Computed values

| formula | symmetry | case | theory | result |
|---|---|---|---|---|
| In$_{31}$GdO$_{48}$ | P1 | - | HSE06 | calculated E$_g$ 1.6 eV |
| Sc$_9$B$_6$N$_4$H$_4$ | P3m1 | - | r2SCAN | enthalpy of formation -1.3 eV atom⁻¹ |
| BeCaBCN | P4/mbm | - | r2SCAN | enthalpy of formation -0.8 eV atom⁻¹ |
| Zn$_2$Ba$_2$As$_2$O | P$\bar{4}$m2 | - | r²SCAN+rVV10 | bulk modulus K 57 GPa |
| GaNa$_2$TeO$_4$F$_3$ | Imma | - | r2SCAN | shear modulus μ 60 GPa; Young's modulus (Y) 152 GPa |
| Ru$_2$Hf$_2$La$_3$SrO$_{12}$ | P1 | - | r2SCAN | crystal density 7.93 g/cm³; E$_{hull}$ (compound itself excluded from the hull) 101 meV/atom; cohesive energy E$_c$ 6.70 eV atom⁻¹ |
| LaGeTaO6 | P312 | - | evGW0 | calculated E$_g$ 6.1 eV |
| GaPt$_3$Ge$_5$ | Imm2 | - | r2SCAN | mean atomic volume 18 Å^3/atom |
| Sn$_2$Pt$_5$Hf | I4/mmm | - | r2SCAN | mean atomic volume 20 Å^3/atom |
| Cu$_2$CaO$_4$ | Ccce | - | PBEsol | crystal density 4.39 g/cm³; E$_{hull}$ (compound itself excluded from the hull) 90 meV/atom |
| Mg$_4$GeBiI | P$\bar{3}$m1 | - | r²SCAN+rVV10 | shear modulus μ 19 GPa; Young's modulus (Y) 47 GPa |
| NiCo$_2$Ge$_3$ | Cmmm | - | r2SCAN | crystal density 8.04 g/cm³; E$_{hull}$ (compound itself excluded from the hull) 55 meV/atom; cohesive energy E$_c$ 4.39 eV atom⁻¹; DOS(E$_F$) 0.49 per eV per atom |
| CaBi7V8O32 | P1 | - | HSE06 | calculated E$_g$ 1.2 eV |
| Al$_3$YC$_3$ | P6$_3$/mmc | - | r2SCAN | mean atomic volume 12 Å^3/atom |
| NaBiO3 | Pn-3 | - | r2SCAN | shear modulus μ 17 GPa; Young's modulus (Y) 47 GPa |
| CdPt | P4/mmm | (1 1 0) surface | r2SCAN | specific surface energy 1.3 J/m2 |